Compound  Symmetry  Case  Functional  Remark  Result
Ti4RuPd  P4/mmm  -  HSE06  -  calculated band gap 0.0 eV
RbFeF$_6$  R-3m  constrained to the RbRuF$_6$ lattice  PET-OMat-S (machine-learned potential)  -  elastic constant C11 7.86 GPa; elastic constant C12 17.11 GPa; elastic constant C13 7.84 GPa; elastic constant C33 21.37 GPa; elastic constant C44 4.51 GPa
BaSmGe$_2$  Cmcm  -  HSE06  -  calculated band gap 0.0 eV
IrTe$_6$Br$_3$  R-3c  ε_[0001] = +0.75%, uniaxial  rev-vdW-DF2  -  volume 31 Å³ per atom
Pb$_2$TiSnO$_6$  P4/mmm  -  vdW-DF-C09  doubtful  hole mass (harmonic mean over directions) 0.480 m_e
ordered Mg$_{0.25}$Hg$_{0.25}$Zn$_{0.5}$S$_{0.75}$Se$_{0.25}$  Cm  -  GGA-PBEsol  -  hole mass (harmonic mean over directions) 0.308 m_e; shear modulus (Hill average) 21.87 GPa; Young's modulus (Hill average) 58.91 GPa; Poisson's ratio (Hill average) 0.347; longitudinal speed of sound in a polycrystal 4.343 km/s
C$_{10}$H$_2$CuF$_{12}$O$_4$  P-1  -  optB86b-vdW+U+SOC  -  net magnetic moment 0.0 μB per atom
NbMo$_3$Co$_3$  P-6m2  -  HSE06  -  calculated band gap 0.0 eV
Nb2MoWSe8  Pm  +2% biaxial strain in the (001) plane  HSE06+D3(BJ)  -  calculated band gap 0.0 eV
Pb4S3  R-3m  -  r²SCAN  -  elastic constant C33 68.08 GPa; elastic constant C44 17.74 GPa; Poisson's ratio (Hill average) 0.354; longitudinal speed of sound in a polycrystal 2.851 km/s; transverse speed of sound in a polycrystal 1.354 km/s; elastic Debye temperature 150.4 K
Al$_4$Pb  P-3m1  -  GGA-PBEsol  without LO-TO splitting  highest zone-center phonon frequency 309 cm⁻¹
spinel ZnGa2O4  Fd-3m  +1.5% biaxial strain in the (001) plane, other dimensions held  GGA-PBEsol  doubtful  hole mass (harmonic mean over directions) 1.639 m_e
SnSeO$_5$  C2/c  -  PET-OMat-S (machine-learned potential)  -  lowest optical phonon at the zone centre (negative if imaginary) 34.63 cm⁻¹
ZnAl2O4 spinel  Fd-3m  +1.2% biaxial strain in the (111) plane  HSE06  -  mean electron effective mass 0.36 electron masses
C$_7$H$_3$IN$_4$  P2$_1$  at a pressure of 4.5 GPa  LDA  -  hole mass (harmonic mean over directions) 0.918 m_e
MgYRh$_2$Ga$_2$  P-3m1  -  HSE06  -  volume 18 Å³ per atom
ordered Zn$_{0.6}$Hg$_{0.4}$S$_{0.8}$Te$_{0.2}$  Imm2  -  PET-OMat-S (machine-learned potential)  -  volume 24 Å³ per atom
Cd$_6$SnS$_3$Se$_4$  Cm  -  GGA-PBEsol  -  volume 22 Å³ per atom
Ta$_5$Au  C2/m  -  HSE06  -  density of states within about 0.2 eV of the Fermi level 0.581 states/eV per atom
scandium oxyfluoride (ScOF)  R-3m  -  HSE06  -  calculated smallest direct gap 6.317 eV
RuSi$_3$O$_8$  Immm  -  SevenNet-l3i5 (machine-learned potential)  -  shear modulus (Hill average) 144.3 GPa; Young's modulus (Hill average) 372.9 GPa; Poisson's ratio (Hill average) 0.292; longitudinal speed of sound in a polycrystal 10.01 km/s; transverse speed of sound in a polycrystal 5.427 km/s; elastic Debye temperature 871.7 K
Hf$_4$FeCu$_3$  P4/mmm  -  optB88-vdW  doubtful: it includes the strain energy of another functional's geometry  formation energy -0.2 eV per atom
rock-salt nickel(II) oxide  -  spin-paired calculation  r²SCAN  -  density of states within about 0.4 eV of the Fermi level 0.879 states/eV per atom
Ta$_3$CrAl$_2$C$_2$  P3m1  -  HSEsol  -  volume 13 Å³ per atom